{"compound": "Gd2 Nb1 O8 Ta1", "space_group": "P2", "method": "PBEsol+SOC", "net magnetization [μB/atom]": 1.2}
{"compound": "Fe4 Mg1 Mn2 N2 Zn1", "space_group": "I4/mmm", "method": "r2SCAN+rVV10", "net magnetization [μB/atom]": 1.6}